DFT results

DFT (r2SCAN) predicts that Si migration by the interstitial mechanism in Hf [P63/mmc] (remark: not checked against measurements) has a solution energy at the highest saddle point, relative to bulk Si of 1.81 eV.